Computed values

Formula, Theory, Remark, Result
the reaction RuH(PF2)2(PF3)* → Ru(PF2)2(PF3)* + H* on Ru(0001), harmonic transition-state theory on optB88-vdW//rev-vdW-DF2, the same calculation in rev-vdW-DF2 missed its lab check on barriers, log₁₀ of the forward rate constant kf (s⁻¹) at 200 °C 11.1; log₁₀ of the forward rate constant kf (s⁻¹) at 300 °C 11.4; log₁₀ of the forward rate constant kf (s⁻¹) at 400 °C 11.7
the reaction AlF* + H* → Al* + HF* on Mo(111), harmonic transition-state theory on RPBE//rev-vdW-DF2, -, "200 °C forward rate constant per site at unit coverages, log10(k/s⁻¹) -7.3; 300 °C forward rate constant per site at unit coverages, log10(k/s⁻¹) -3.7; 400 °C forward rate constant per site at unit coverages, log10(k/s⁻¹) -1.1; log10 of the reverse rate constant in s⁻¹ at 300 °C, per site at unit coverages 10.1"